Crystal; Symmetry; System; Theory; Cell volume per atom [Å3/atom]
Hg3 S1 Te2; P3m1, trigonal; -; PET-OMAD-S (machine-learned potential); 31.5
Al1 Co1 Pt1; P6_3/mmc, hexagonal; -; EAM (force field); 13.4
Al2 Pd1 Pt3 Y2; P3m1, trigonal; uniaxial strain ε = -1% along [0001]; PBEsol; 18.2
ordered GaTe0.5Se0.5; P3m1, trigonal; -; BEEF-vdW; 30.6